## monoclinic Rb4K4Se3S (Pm)
r2SCAN+D3(BJ)-ATM results
mean electron mass: 0.29 electron masses

## BaCdO2 (R-3m)
DFT (PBEsol) results
mean electron mass: 0.27 electron masses

## CaO4Br2 (Ccce)
r2SCAN+D3(BJ) results
remark: doubtful
mean electron mass: 0.75 electron masses

## rhombohedral Al5P3Sb2 (R3m)
MS0 results
mean electron mass: 0.35 electron masses

## orthorhombic Mg2Cd2HgSe5 (Imm2)
DFT-LDA results
mean electron mass: 0.08 electron masses

## cubic MgGa2Se4 (magnesium gallium selenide) (Fd-3m)
DFT (PBEsol) results
mean electron mass: 0.37 electron masses

## Sr2SnSiO6 (P21)
DFT (PBEsol) results
mean electron mass: 0.45 electron masses

## rhombohedral KNa2YCl6 (R3)
DFT-LDA results
remark: doubtful
mean electron mass: 4.16 electron masses

## orthorhombic Ga6NP5 (Pmm2)
v2-sregTM results
mean electron mass: 0.12 electron masses

## tetragonal BaCaMo2O8 (I-4)
HSE06 hybrid DFT results
remark: doubtful
mean electron mass: 2.76 electron masses

## tetragonal MgZnSi2Sb4 (I-4)
r2SCAN meta-GGA results
mean electron mass: 0.17 electron masses

## Ga2Ge2O7 (Fd-3m)
DFT (PBEsol) results
mean electron mass: 0.19 electron masses